Task: estimate the PET-OMat-S (machine-learned potential) result for L10 NiFe [No. 123] (started as Cmmm).
Answer: ΔE relative to the CuPt-type structure -56.47 meV per atom